{"formula": "BeZn4S3Te2", "sg": "R3m", "case": "+2% biaxial strain in the (10-10) plane", "xc": "r2SCAN+D3(BJ)-ATM", "ΔE vs. the undeformed cell [meV/atom]": 6.518, "direction-averaged in-plane stress σip (positive for tension) [GPa]": 2.363}
{"formula": "ordered ZnS0.5Te0.5", "sg": "R3m", "case": "+5.4% shear strain between [0001] and [1-100]", "xc": "Stillinger-Weber (force field)", "ΔE vs. the undeformed cell [meV/atom]": 5.801, "τ_shear [GPa]": 1.419}
{"formula": "Ti4ZnCoN2", "sg": "Amm2", "case": "-2.4% biaxial strain in the (010) plane", "xc": "PET-OMat-S (machine-learned potential)", "ΔE vs. the undeformed cell [meV/atom]": 17.14, "direction-averaged in-plane stress σip (positive for tension) [GPa]": -9.605}
{"formula": "La2GeMoO8", "sg": "I-4", "case": "+2.4% biaxial strain in the (001) plane", "xc": "r2SCAN+SOC", "ΔE vs. the undeformed cell [meV/atom]": 10.74, "direction-averaged in-plane stress σip (positive for tension) [GPa]": 5.072}
{"formula": "HfSnPtSe6", "sg": "R3", "case": "-1.2% biaxial strain in the (0001) plane", "xc": "r2SCAN+D3(BJ)", "ΔE vs. the undeformed cell [meV/atom]": 2.758, "direction-averaged in-plane stress σip (positive for tension) [GPa]": -1.494}
{"formula": "SbS2", "sg": "C2/m", "case": "+0.5% biaxial strain in the (001) plane", "xc": "r2SCAN+rVV10+SOC", "ΔE vs. the undeformed cell [meV/atom]": 0.335, "direction-averaged in-plane stress σip (positive for tension) [GPa]": 0.459}
{"formula": "rock-salt YN", "sg": "Fm-3m", "case": "+1.5% uniaxial strain along [001]", "xc": "DFT (PBEsol)", "ΔE vs. the undeformed cell [meV/atom]": 2.880, "uniaxial tensile stress (negative in compression) [GPa]": 4.364}
{"formula": "Sc2O2Se", "sg": "P-3m1", "case": "-1% uniaxial strain along [0001]", "xc": "SevenNet-l3i5 (machine-learned potential)", "ΔE vs. the undeformed cell [meV/atom]": 0.652, "uniaxial tensile stress (negative in compression) [GPa]": -1.406}